N substituting for O (site 2 of 6) in HfZr3O8 (Amm2) (6.25% N) was studied in DFT-PBEsol, where its total magnetic moment per cell equals 0.999 μB and its largest local spin magnetic moment μ_spin equals 0.424 μB. Within WC, an atomically thin sheet of WSe2 is found to have a VBM depth below vacuum of 5.30 eV. Within DFT-PBE, the (010) surface of NbW2Mo2 (Cm) (9.0 Å film) is found to have a ⟨d_NN⟩ of 2.679 angstrom, a separation of the film's two opposite outermost atomic planes of 6.834 angstrom and a minimum atomic pair distance r_min of 2.649 angstrom. Within DFT-PBE, the (010) surface of GaAlSb2 (Cm) (5.6 Å film) is found to have a vacuum work function of 4.34 eV.